Simulation summary

According to r2SCAN+rVV10, the etch step *AsH2 + *AsH → *As + AsH3(g) (AsH3 forming from AsH2 and a neighbouring AsH; once the site has reacted with 3 HF) on bare (110)-oriented GaAs substrate (simulation cell of 1.35 nm²) (remark: not checked against measurements; the initial surface may have a lower form; the product's form varies between like surfaces; the reference surface relaxed to a lower form) has a net energy change of the reaction ending in isolated products of 1.53 eV and a ΔE (adsorbed products, before desorption) of 0.49 eV.

According to r2SCAN+rVV10, one Cl2 molecule in amorphous SiO2 of ordinary density, built by bond switching (at one cell's lowest site, centred 3.42 Å from the nearest atom of the undisturbed glass, closest contact Cl to O 3.04 Å, at rest) (remark: the glass is a bond-switching model) has a net Bader charge on the molecule of 0.00 e, an intramolecular bond length of 1.987 Å, a maximum displacement d_max of any glass atom of 0.04 Å and a glass strain energy of 0.00 eV.

At the G0W0@ωB97X-D3(BJ)//ωB97X-D3(BJ) level, gaseous AlMe2(OSiH3) (name: dimethyl(siloxo)aluminium) shows an EB of occupied level 1 (numbered from the HOMO, degenerate levels grouped) of 10.3 eV.

According to HSE06 on r2SCAN geometries, a Zn atom (bonded to 4 O at 1.94 to 2.03 Å) in a-GaZnO (Ga:Zn = 1:5) (pristine structure from quench run 6) (remark: such values missed their lab check; a learned potential made the glass) has a ⁶⁷Zn quadrupolar coupling constant C_Q of -17.3 MHz.

At the TASK level, an interstitial H atom close to the interface of HfO2/SiO2 with Si0.75Ge0.25(001) pseudomorphically strained to Si (1.4 Å into the amorphous SiO2 from interface 4, the lower (001) face of Si0.75Ge0.25 against SiO2, bonded to 1 Si at charge +1, bonded to 1 Si at charge -1) (remark: one site in one model; shallow levels aren't counted; its rebonding leaves an atom further out short of a bond) shows a thermodynamically stable charge state for EF at the Si0.75Ge0.25 valence band maximum of 0.00 e and a charge state with the lowest formation energy for EF at the CBM of Si0.75Ge0.25 of -1 e.

According to DFT (r2SCAN), sodium diffusing by the vacancy mechanism in RhAl (space group Pm-3m) (occupying the Rh lattice site, associated with a missing Rh atom) has a QTAIM charge of Na in the ground-state configuration of 0.73 e, a Na magnetic moment in the lowest-energy configuration of 0 Bohr magnetons, a ΔV_rel (ground state) of 2.0 Å^3, a shortest Na–Al interatomic distance in the most stable configuration of 2.65 Å and a shortest Na–Rh interatomic distance in the most stable configuration of 2.97 Å.

According to DFT (r2SCAN), an In atom (bonded to 6 O; 3.47 Å from the defect) at interstitial H (charge -1; as H on metal; nearest metals Zn at 1.8 Å, In at 1.9 Å, Zn at 2.3 Å, Zn at 2.9 Å and In at 3.5 Å) in a-InZnO (In:Zn = 2:1) (remark: not checked against measurements; a learned potential made the glass; usually not the lowest form at this charge; without the cell's charged background, about 0.2 eV higher per unit of positive charge; with the core hole its sign may differ) has an In 1s BE shift (initial state only) vs. mean In BE of the defect-free film of 0.09 eV and an In 1s binding energy shift in the initial-state approximation, relative to the same atom without the defect of -0.07 eV.

At the r2SCAN+rVV10 level, Pca2₁ HfO2 with 6.25% Sr on cation sites, compensated by vacancies on 3.12% of O sites ((111) film, +2% biaxial strain, Hf30Sr2O62 SQS cell, homogeneous polarization switching via Pbcm with O crossing the cation planes) (remark: not checked against measurements; the polar phase is strongly distorted) shows a ferroelectric switching energy barrier of 153.9 meV per formula unit, a relative energy of the reversed state (initial state = 0, dopants not redistributed) of 3.6 meV per formula unit, a spontaneous polarization Ps (half the switched charge along c) of 71.6 μC/cm2 and a spontaneous polarization Ps perpendicular to the film plane of 40.3 μC/cm2.

At the DD-PBE0 on HSE06 geometries level, silicon substituting for yttrium next to nitrogen substituting for oxygen (Si_Y–N_O) in bixbyite Y2O3 (charge -1, spin 1/2, on the Y site with 6 O at a mean 2.28 Å, about C1 symmetry, nucleus: Y with 6 O at 2.22 to 2.78 Å, 3.89 Å from the atom with the most spin) (remark: this charge is never the stable one) shows a local spin population from Voronoi analysis of 0.218 electrons.

According to HSE06 on r2SCAN geometries, the O recoil in InGaZnO4 (layered, ordered Ga/Zn sites, lattice constants b < a < c, 2 Ga + 2 Zn neighbours, 182 atoms, T = 0 K, PKA direction [0.54 1 0.46], 52° from the nearest bond direction, impact parameter 1.1 Å on the In atom 4.6 Å along the path, single run with E_PKA = 14.3 eV) (remark: not checked against measurements) has an excess energy of the relaxed damaged cell over the undamaged cell of 5.80 eV.

According to rev-vdW-DF2, the dissociation of adsorbed Si2H6 into adsorbed SiH3SiH2 and H on I-precovered Mo(321) (6.3 I atoms per nm²) (in-plane cell area 1.11 nm²) (remark: this method missed its lab check on clean surfaces' barriers; the layer rearranges into a higher form than its reference, and a lower one may exist; the saddle is mainly another motion than the bond's breaking) has an ETS − E(gas-phase reactant) of -1.52 eV.

At the DFT (r2SCAN) level, interstitial O near the interface of amorphous SiO2 on amorphous InGaZnO4 (1.2 Å into the amorphous InGaZnO4 from interface 1, bonded to 1 In + 1 O at charge +2, bonded to 2 Ga + 1 In at charge -2) (remark: one site in one model; the glass itself may hold the carrier; includes a wider rearrangement of the stack; not converged with the cell's size; the same calculation in HSE06 missed its lab check) shows an Et − Ev (+2/+1), a-InGaZnO4 of 0.31 eV.

At the DFT (r2SCAN) level, an O atom (bonded to 1 In, 1 Ga and 1 Zn; 3.97 Å from the defect) at an O vacancy holding one H (charge +1; as H on metal; the missing O was bonded to 2 In and 1 Ga; nearest metals Ga at 1.9 Å, In at 2.3 Å, In at 2.3 Å, Zn at 3.0 Å and In at 3.7 Å) in a-In–Ga–Zn–O with cation ratio In:Ga:Zn = 1:2:1 (remark: such values missed their lab check; a learned potential made the glass) shows a ¹⁷O QCC (C_Q) of 4.37 MHz and an EFG tensor asymmetry of 0.35.

At the hybrid DFT (HSE06) level, titanium substituting for gallium (Ti_Ga) in 3C-GaP (charge -1, spin 1, about Td symmetry, nucleus: Ti with 4 P at 2.45 Å, part of the defect and with the most spin) (remark: not checked against measurements) shows a CQ(⁴⁷Ti) of 0.00 MHz.

At the harmonic transition-state theory on r2SCAN+rVV10//rev-vdW-DF2 level, the reaction Pt(CH3)(cod)* → Pt(cod)* + CH3* on Pt(111) (cod: 1,5-cyclooctadiene) (remark: the same calculation in rev-vdW-DF2 missed its lab check on barriers) shows a log10 kf(200 °C) in s⁻¹ of 8.4, a log10 kf(300 °C) in s⁻¹ of 9.3, a log10 kf(400 °C) in s⁻¹ of 9.9 and a base-10 logarithm of the per-site reverse rate constant in s⁻¹ at 300 °C and unit coverages of 0.6.

According to HSE06 on r2SCAN geometries, an O atom (bonded to 2 In and 1 Ga at 1.85 to 2.28 Å) in a-InGaO (In:Ga = 2:1) (pristine structure from quench run 5) (remark: such values missed their lab check; a learned potential made the glass) has a ¹⁷O QCC (C_Q) of 5.11 MHz.